Calculated properties

We ran r2SCAN+rVV10 on a Cl atom (bonded to 2 Ta of the surface) of reacted SiCl2 (split into ClSi (on N and Ta) and Cl (on Ta)) on clean cubic TaN(100) in a distorted geometry (coverage 0.65 × 10¹⁴ cm⁻²) (remark: the thin slab distorts; the surface is metastable, as it has a lower form; includes a rearrangement of the slab; other products may be lower) and found that its shortest Cl–Ta_surf bond distance is 2.62 angstrom, its longest Cl–Ta(surf) bond length is 2.66 angstrom and its z − z(top heavy atom of the adsorbate-free surface) is 1.8 angstrom. We ran r2SCAN+rVV10 on a Cl atom (bonded to 3 Ta of the surface; one of 2 alike) of reacted SiH2Cl2 (split into SiH (on Ta), H (on Ta) and 2 × Cl (on Ta)) on bare Ta(110) (coverage 0.81 per nm²) (remark: other products may be lower) and found that its shortest Cl–Ta_surf bond distance is 2.52 angstrom, its longest Cl–Ta(surf) bond length is 2.63 angstrom and its z − z(top heavy atom of the adsorbate-free surface) is 1.9 angstrom.